{"compound": "ordered CuMnP0.5As0.5", "space_group": "P4mm", "method": "DFT (LDA)", "net magnetic moment [μB per atom]": 0.01}
{"compound": "K2Ni2O3F2", "space_group": "C2/m", "method": "DFT (r2SCAN)", "net magnetic moment [μB per atom]": 0.00}